C$_{14}$H$_{8}$S$_{2}$ (#14) by r2SCAN+rVV10 -> C$_{11}$ 38.1 GPa, C$_{12}$ 5.5 GPa, C$_{13}$ 6.9 GPa, C$_{22}$ 17.2 GPa, C$_{23}$ 11.2 GPa, C$_{33}$ 13.8 GPa
Mn3Sn3Te2O16 (Cm) by r2SCAN+U -> C$_{44}$ 45.4 GPa, C$_{55}$ 46.3 GPa, C$_{66}$ 47.5 GPa, C$_{15}$ 14.6 GPa, C$_{25}$ 2.0 GPa, C$_{35}$ 15.5 GPa
YMgNi (P-62m) by r2SCAN -> C$_{11}$ 92.3 GPa, C$_{12}$ 61.3 GPa, C$_{13}$ 60.9 GPa, C$_{33}$ 89.1 GPa, C$_{44}$ 25.8 GPa
ordered Mg$_{0.5}$Hg$_{0.5}$Se (#31) by r2SCAN+rVV10 -> C$_{44}$ 11.4 GPa, C$_{55}$ 12.9 GPa, C$_{66}$ 13.7 GPa
Ca$_{4}$InGe$_{4}$ (#15) by r2SCAN -> C$_{46}$ 0.6 GPa
Sr$_{2}$Pt$_{2}$Si (#15) by r2SCAN -> C$_{44}$ 27.6 GPa, C$_{55}$ 44.0 GPa, C$_{66}$ 37.4 GPa, C$_{15}$ -8.4 GPa, C$_{25}$ -0.8 GPa, C$_{35}$ -14.3 GPa
Sc$_{4}$CS$_{2}$ (#65) by r2SCAN -> C$_{44}$ 60.9 GPa, C$_{55}$ 87.7 GPa, C$_{66}$ 59.1 GPa
NaTiO$_{2}$ (#12) by r2SCAN+U -> C$_{44}$ 45.0 GPa, C$_{55}$ 53.9 GPa, C$_{66}$ 117 GPa, C$_{15}$ 0.3 GPa, C$_{25}$ -3.3 GPa, C$_{35}$ -3.8 GPa
SrLa$_{7}$Cu$_{3}$ZnO$_{16}$ (#1) by r2SCAN -> C$_{11}$ 166 GPa, C$_{12}$ 91.6 GPa, C$_{13}$ 95.5 GPa, C$_{22}$ 232 GPa, C$_{23}$ 105 GPa, C$_{33}$ 234 GPa
SrIrCu (#74) by r2SCAN -> C$_{11}$ 212 GPa, C$_{12}$ 78.4 GPa, C$_{13}$ 83.5 GPa, C$_{22}$ 123 GPa, C$_{23}$ 81.1 GPa, C$_{33}$ 140 GPa
Co$_{3}$NiAl$_{4}$ (#123) by r2SCAN -> C$_{11}$ 290 GPa, C$_{12}$ 128 GPa, C$_{13}$ 123 GPa, C$_{33}$ 278 GPa, C$_{44}$ 152 GPa, C$_{66}$ 151 GPa
Sc3Ag2Sn4 (C2/m) by r2SCAN -> C$_{11}$ 70.9 GPa, C$_{12}$ 39.1 GPa, C$_{13}$ 50.5 GPa, C$_{22}$ 115 GPa, C$_{23}$ 75.4 GPa, C$_{33}$ 101 GPa
Gd2O2Se (P-3m1) by r2SCAN -> C$_{11}$ 187 GPa, C$_{12}$ 79.6 GPa, C$_{13}$ 72.1 GPa, C$_{33}$ 195 GPa, C$_{44}$ 73.7 GPa, C$_{14}$ -0.8 GPa
SrAg$_{2}$GeSi (#107) by r2SCAN -> C$_{11}$ 130 GPa, C$_{12}$ 29.9 GPa, C$_{13}$ 53.6 GPa, C$_{33}$ 129 GPa, C$_{44}$ 47.6 GPa, C$_{66}$ 32.2 GPa
NiSn(SO$_{4}$)$_{2}$ (#12) by r2SCAN+U -> C$_{46}$ -6.8 GPa
NaCl-type manganese(II) telluride by r2SCAN+rVV10 -> C$_{11}$ 117 GPa, C$_{12}$ 28.9 GPa, C$_{44}$ 30.7 GPa
TiTa$_{5}$W$_{6}$ (#71) by r2SCAN -> C$_{44}$ 65.8 GPa, C$_{55}$ 77.3 GPa, C$_{66}$ 66.7 GPa
La2PtAuGe4 (Amm2) by r2SCAN -> C$_{44}$ 48.1 GPa, C$_{55}$ 46.1 GPa, C$_{66}$ 42.4 GPa
HfIr3 (Pm-3m) by r2SCAN -> C$_{11}$ 447 GPa, C$_{12}$ 228 GPa, C$_{44}$ 223 GPa
CuGa2AsS2 (I-4m2) by r2SCAN -> C$_{11}$ 148 GPa, C$_{12}$ 31.1 GPa, C$_{13}$ 61.2 GPa, C$_{33}$ 113 GPa, C$_{44}$ 52.7 GPa, C$_{66}$ 26.2 GPa
Y4PtPS2 (P2/m) by r2SCAN -> C$_{44}$ 62.1 GPa, C$_{55}$ 50.1 GPa, C$_{66}$ 49.9 GPa, C$_{15}$ -13.4 GPa, C$_{25}$ 15.7 GPa, C$_{35}$ 0.7 GPa
TmRuSi (#62) by r2SCAN -> C$_{11}$ 243 GPa, C$_{12}$ 97.1 GPa, C$_{13}$ 96.6 GPa, C$_{22}$ 225 GPa, C$_{23}$ 139 GPa, C$_{33}$ 202 GPa
C$_{32}$H$_{24}$Br$_{4}$N$_{8}$O$_{10}$Zn (#2) by r2SCAN+rVV10 -> C$_{24}$ 7.7 GPa, C$_{25}$ -0.9 GPa, C$_{26}$ 0.8 GPa, C$_{34}$ 10.4 GPa, C$_{35}$ 2.8 GPa, C$_{36}$ 2.3 GPa
Ba$_{2}$N$_{2}$S (#15) by r2SCAN+rVV10 -> C$_{11}$ 81.8 GPa, C$_{12}$ 41.3 GPa, C$_{13}$ 31.7 GPa, C$_{22}$ 74.5 GPa, C$_{23}$ 20.9 GPa, C$_{33}$ 89.9 GPa